{"formula": "Cd2HgSSe2", "sg": "I-4m2", "xc": "r²SCAN", "average electron effective mass [m_0]": 0.06}